Computed values

## MgCoSn [P4/nmm]
LDA results
total magnetic moment per atom: 0.0 μB per atom

## Sc4C2SbTe [P-6m2]
PET-MAD-S 1.6 (machine-learned potential) results
softest optical mode frequency at q = 0 (negative if unstable): 63.62 cm⁻¹

## Sn2GeSiO8 [Imm2], (100) face, 9.7 Å film
HSE results
computed bandgap energy: 3.2 eV

## SrRuIrGa2 [I-4m2]
PET-OMat-S (machine-learned potential) results
remark: without LO-TO splitting
highest optical phonon frequency at Γ: 240 cm⁻¹